Simulation summary

| crystal | case | method | remark | oxygen-17 quadrupolar coupling C_Q [MHz] | quadrupole asymmetry parameter η |
|---|---|---|---|---|---|
| InGaZnO4 with an amorphous structure | O atom (neighbours Ga at 1.91 Å (which has 5 O), Zn at 2.01 Å (4 O), In at 2.17 Å (5 O), In at 2.21 Å (5 O); 2.6 Å from the defect) at an O vacancy (charge +2; the missing O was bonded to 2 In, 1 Ga and 1 Zn; nearest metals In at 2.3 Å, Zn at 2.4 Å, In at 2.5 Å, Ga at 2.8 Å and Zn at 3.3 Å) | HSE06 on r2SCAN geometries | such values missed their lab check; a learned potential made the glass | 2.70 | 0.25 |